| Formula | Space group | Method | Remark | Debye temperature (elastic) [K] |
|---|---|---|---|---|
| Ag7Mo | I4/mmm, tetragonal | EAM (force field) | not the ground state | 228.8 |